We ran r2SCAN meta-GGA on a neutral H(i) center in orthorhombic InScYN3 (space group Imm2, No. 44) (30-atom supercell, elemental reference states) and found that its formation energy is 1.6 eV.
We ran DFT (PBEsol) on the (11-20) facet of hexagonal diamond elemental silicon (7.7 Å thick hydrogen-passivated film) and found that its electron affinity is 3.3 eV.
We ran DFT (PBEsol) on a neutral V(O) center in zinc blende cadmium(II) oxide (O-rich case, periodic cell with 32 atoms) (remark: doubtful) and found that its formation energy is 2.4 eV.
We ran AM05 on a (11-20) thin film of ordered Hf0.5Zr0.5 (t ≈ 10 Å, outermost Hf atoms replaced with Ga) and found that its work function is 3.3 eV.